Computed values

SrLaFeReO6 in P4/mmm was studied in derived from the RPA on the spins' coupling (on r2SCAN+U's orbitals), where its energy gain of the best antiparallel spin arrangement over parallel alignment in the random phase approximation equals 379 meV per magnetic atom.
V6Si4O13F2 in P-1, no. 2 was studied in derived from the RPA on the spins' coupling (on r2SCAN+U's orbitals), where its energy gain of the best antiparallel spin arrangement over parallel alignment in the random phase approximation equals 262 meV per magnetic atom.
MoScO3 in R-3, no. 148 was studied in derived from the RPA on the spins' coupling (on r2SCAN+U's orbitals), where its energy gain of the best antiparallel spin arrangement over parallel alignment in the random phase approximation equals 256 meV per magnetic atom.
Re(NH3)2O(OH)2·2H2O in C2 was studied in derived from the RPA on the spins' coupling (on r2SCAN+U's orbitals), where its energy gain of the best antiparallel spin arrangement over parallel alignment in the random phase approximation equals 569 meV per magnetic atom.
FeCsO2 in Ima2, no. 46 was studied in derived from the RPA on the spins' coupling (on r2SCAN+U's orbitals), where its energy gain of the best antiparallel spin arrangement over parallel alignment in the random phase approximation equals 345 meV per magnetic atom.
Within derived from the RPA on the spins' coupling (on r2SCAN+U's orbitals), Cu(C10H10N4)(NO3)2 in P-1, no. 2 (remark: too small to rank the orders) is found to have an energy gain of the best antiparallel spin arrangement over parallel alignment in the random phase approximation of 0.0 meV per magnetic atom.
Mo2Cu3O9 in P-1, no. 2 was studied in derived from the RPA on the spins' coupling (on r2SCAN+U's orbitals), where its energy gain of the best antiparallel spin arrangement over parallel alignment in the random phase approximation equals 7 meV per magnetic atom.
VNb2Mg2O8 in C2/c, no. 15 was studied in derived from the RPA on the spins' coupling (on r2SCAN+U's orbitals), where its energy gain of the best antiparallel spin arrangement over parallel alignment in the random phase approximation equals 46 meV per magnetic atom.
FeOHBr in C2/m, no. 12 was studied in derived from the RPA on the spins' coupling (on r2SCAN+U's orbitals), where its energy gain of the best antiparallel spin arrangement over parallel alignment in the random phase approximation equals 4 meV per magnetic atom.
Fe3O2F5 in P21/c, no. 14 was studied in derived from the RPA on the spins' coupling (on r2SCAN+U's orbitals), where its energy gain of the best antiparallel spin arrangement over parallel alignment in the random phase approximation equals 164 meV per magnetic atom.
FeNiCs2O4 in P-1, no. 2 was studied in derived from the RPA on the spins' coupling (on r2SCAN+U's orbitals), where its energy gain of the best antiparallel spin arrangement over parallel alignment in the random phase approximation equals 359 meV per magnetic atom.
Within derived from the RPA on the spins' coupling (on r2SCAN+U's orbitals), CrNiAg2F7 weberite (remark: too small to rank the orders) is found to have an energy gain of the best antiparallel spin arrangement over parallel alignment in the random phase approximation of 1 meV per magnetic atom.